Calculated properties

With r2SCAN, we obtain for AcCo2Si2 [I4/mmm] a computed band gap of 0.00 eV. With r2SCAN, we obtain for Y5Si2 [C2/m] an energy of formation of -0.55 eV/atom. With r2SCAN, we obtain for BeB2C2 [Pmc21] a volume of 7.9 Å³/atom. Calculations on tetragonal NaLaAlMoO₆ [P4/nmm] with HSE06 yield an energy of formation of -2.67 eV/atom. Calculations on triclinic V₂AuGe [P-1] with r2SCAN yield an energy of formation of -0.28 eV/atom. With a photovoltaic cell's simulation (drift-diffusion, with HSE06's gap and AMSET on r²SCAN's bands), we obtain for orthorhombic LiGaAl₂As₂Se₂ [Pmc2₁] a cell efficiency under the laser at 520 nm of 48.0 %, a fill factor under the laser at 520 nm of 84 %, a short-circuit current per watt under the laser at 520 nm of 374 mA/W and an open-circuit voltage under the laser at 520 nm of 1.52 V. Calculations on the (001) facet of monoclinic Cr₃Te₄ with r2SCAN yield a surface energy of 0.25 J/m2. Calculations on trigonal Fe₄As₂O₉ [P321] with r²SCAN+U+rVV10 yield a largest atomic moment of 3.93 μB, a magnetisation of 0.00 T and a lead of parallel spins over the best other order of -136 meV per magnetic atom. With r2SCAN, we obtain for monoclinic PtIr₂O₆ [P2₁/c] a volume of 10.7 Å³/atom. With r²SCAN+rVV10, we obtain for orthorhombic LiTl₂CuSiTe₄ [Ima2] a volume of 29.5 Å³/atom. With PBEsol+DMFT at 600 K, paramagnetic, we obtain for monoclinic InV₂O₆ [P2₁/m] (double counting: following, bands: pbesol, kelvin: 600) a paramagnet's gap by DMFT of 0.0 eV, a mass enhancement by DMFT of 1.75, an electronic heat capacity coefficient γ by DMFT, per formula unit of 25.2 mJ/(mol K²), a paramagnet's largest lasting local moment along one axis by DMFT of 0.39 μB and a largest instantaneous local moment along one axis by DMFT of 1.49 μB. Calculations on monoclinic Si₃B₁₀C [Cm] with r2SCAN yield a shear modulus of 165 GPa and a Young's modulus of 381 GPa. Calculations on orthorhombic RbAgSnBi₂ [Pmc2₁] with r2SCAN yield a net moment of 0.00 μB/atom. With r2SCAN, we obtain for orthorhombic Ge₃N₄ [Cmmm] a net moment of 0.00 μB/atom. Calculations on tetragonal Li₄Y₃BiF₁₆ [P-4] with r2SCAN yield an energy of formation of -3.74 eV/atom. With r²SCAN+rVV10, we obtain for the (001) facet of orthorhombic AgCuFeAlTe₄ [Pmm2] (remark: may be polar) a surface energy of 0.82 J/m2. With HSE06 with spin-orbit coupling, we obtain for alpha-NaFeO2-type SrHfN₂ [R-3m] an excess of the least direct gap over the band gap by HSE06 with spin-orbit coupling of 0.65 eV and a narrowing of HSE06's band gap by spin-orbit coupling of 0.06 eV. With r2SCAN, we obtain for the (051) facet of orthorhombic MoOs₈Ir [Amm2] a surface energy of 3.51 J/m2. With r²SCAN+rVV10, we obtain for tetragonal NiCu₄P₂ [I4/m] an energy of formation of -0.06 eV/atom. With r²SCAN+rVV10, we obtain for Rb5K4Pt2C4I5 [C2/m] an energy of formation of -0.89 eV/atom. With r²SCAN+rVV10, we obtain for needle-like SrHfSe3 [Pnma] an energy of formation of -1.86 eV/atom. Calculations on Na2NbSe3 [P-1] with r²SCAN+rVV10 yield a largest atomic moment of 0.70 μB, a magnetisation of 0.09 T and a lead of parallel spins over the best other order of 5 meV per magnetic atom. Calculations on tetragonal MgNi₂Pd₉Te₂ [P4/mmm] with r2SCAN yield a shear modulus of 46 GPa and a Young's modulus of 125 GPa. With r²SCAN+DMFT at 600 K with a fixed double counting, paramagnetic, we obtain for monoclinic Ti₅Te₆ [C2/c] (double counting: fixed, bands: r2scan, kelvin: 600) a paramagnet's gap by DMFT of 0.0 eV, a paramagnet's largest lasting local moment along one axis by DMFT of 0.79 μB and a largest instantaneous local moment along one axis by DMFT of 1.74 μB. With r²SCAN+U, we obtain for orthorhombic Ti₃O₅ [Cmc2₁] a lead of parallel spins over the best other order of -10 meV per magnetic atom. With r²SCAN+rVV10, we obtain for triclinic ZrTiWS₇ [P1] an energy of formation of -1.26 eV/atom. With r²SCAN+rVV10, we obtain for Cu2Ni3S4 [P321] a volume of 14.1 Å³/atom. With r²SCAN+U, we obtain for monoclinic Ni₅SnO₄(BO₃)₂ [P2₁/c] a net moment of 0.00 μB/atom. Calculations on trigonal Cr₂WSe₅ [P-3] with r²SCAN+rVV10 (remark: the magnetic order is undecided) yield a magnetisation of 0.43 T and a size of the spin polarisation at Fermi level of 71 %. Calculations on the (11-23) facet of rhombohedral Cd₂Cr₄TeS₇ [R3m] with r2SCAN (remark: may be polar) yield a surface energy of 0.76 J/m2. With r²SCAN+DMFT at 600 K with a fixed double counting, paramagnetic, we obtain for tetragonal Ca₃La₂Fe₂Nb₂As₂N₆S [I4/mmm] (double counting: fixed, bands: r2scan, kelvin: 600) a paramagnet's gap by DMFT of 0.0 eV, a paramagnet's largest lasting local moment along one axis by DMFT of 0.52 μB and a largest instantaneous local moment along one axis by DMFT of 1.87 μB. With r2SCAN, we obtain for triclinic HfMo₂Mn [P1] an energy of formation of -0.07 eV/atom.